Compound; Space group; System; Method; Result
NbHfSr2O6; I4/m; -; DFT-PBE; volume 13.6 Å3/atom
CoCdCaAs2; I-4m2; -; DFT-PBEsol; net magnetic moment μ 0.00 μB per atom
HfWTe4; P2/m; -; WC; density of states N(E) averaged over approximately EF ± 0.2 eV 0.614 states/eV per atom
MgVAsO6; Cm; +1.5% uniaxial strain along [001]; DFT (LDA); conduction-band effective mass 2.70 m_0